- gaseous BCl2(NiPr2), name: dichloro(diisopropylamino)borane: ωB97M-V//ωB97X-D3(BJ) positive-ion energy change on relaxing from the neutral's geometry -0.58 eV
- gaseous Pt(OH)(acac), name: (acetylacetonato)(hydroxo)platinum: ωB97M-V//ωB97X-D3(BJ) positive-ion energy change on relaxing from the neutral's geometry -0.50 eV, energy change on structural relaxation of the anion after vertical electron attachment -0.57 eV
- gaseous LaCp2Br, name: bromobis(cyclopentadienyl)lanthanum: ωB97M-V//ωB97X-D3(BJ) positive-ion energy change on relaxing from the neutral's geometry -0.51 eV, energy change on structural relaxation of the anion after vertical electron attachment -0.10 eV
- gaseous Zr(OMe)4(NHMe2), name: (dimethylamine)tetramethoxozirconium: ωB97M-V//ωB97X-D3(BJ) (remark: DFT may falsely share the charge between the ion's pieces) energy change on geometry relaxation after vertical ionization of the neutral (cation breaks into loosely associated fragments) -1.38 eV
- gaseous Fe(CO)4(N2), name: tetracarbonyl(dinitrogen)iron: ωB97M-V//ωB97X-D3(BJ) positive-ion energy change on relaxing from the neutral's geometry -0.95 eV, anion relaxation energy, E(relaxed) − E(at neutral geometry), for an anion in loosely bound fragments -1.43 eV
- gaseous LaCp2(SH), name: bis(cyclopentadienyl)(sulfanyl)lanthanum: ωB97M-V//ωB97X-D3(BJ) positive-ion energy change on relaxing from the neutral's geometry -0.72 eV, energy change on structural relaxation of the anion after vertical electron attachment -0.11 eV
- gaseous Ti(OMe)4(NHMe2), name: (dimethylamine)tetramethoxotitanium: ωB97M-V//ωB97X-D3(BJ) (remark: DFT may falsely share the charge between the ion's pieces) energy change on geometry relaxation after vertical ionization of the neutral (cation breaks into loosely associated fragments) -1.54 eV
- gaseous Zr(NMe2)3(SMe), name: tris(dimethylamido)(methanethiolato)zirconium: ωB97M-V//ωB97X-D3(BJ) positive-ion energy change on relaxing from the neutral's geometry -0.73 eV